Calculated properties

Pb2Mg6Se4Te3S in Fmm2, No. 42 by HSE06 → calculated bandgap energy 1.88 eV
Cu4MgHgSn2Se4Te4 in Amm2, No. 38 by r2SCAN → calculated bandgap energy 0.00 eV
CaMgCu4O6 in Pmm2, No. 25 by vdW-DF-cx → calculated bandgap energy 0.00 eV
CrVZrN3 in P3m1, No. 156, (0001) plane strained biaxially by +1.5%, remaining dimensions unchanged by PBEsol+DMFT → calculated bandgap energy 0.00 eV
Mg2ScBiO6 in R3, No. 146 by r2SCAN → calculated bandgap energy 2.48 eV
Cr4AgZnSe8 in F-43m, No. 216 by PBEsol → calculated bandgap energy 0.00 eV
ErSeI in Pmmn by r²SCAN+D3(BJ) (remark: not the ground state; doubtful: the cells may be in different spin or electronic states, so their differences needn't come from the stated change) → calculated bandgap energy 0.61 eV
Pb5Si4C3 in Pm, No. 6 by r2SCAN → calculated bandgap energy 0.00 eV
Ba8LaYC10 in P4, No. 75, at the lattice parameters of Ba8LaYO10 by PBEsol → calculated bandgap energy 0.00 eV
Ge2H6O2S in Cmcm, -2.25% uniaxial strain along [010], other dimensions held by evGW0@r²SCAN → calculated bandgap energy 5.53 eV
CaPbCu4O6 in Pmm2 by WC → calculated bandgap energy 0.00 eV
Pb5HgSe6 in C2/m, No. 12, (001) plane strained biaxially by +1.5%, remaining dimensions unchanged by r2SCAN → calculated bandgap energy 0.38 eV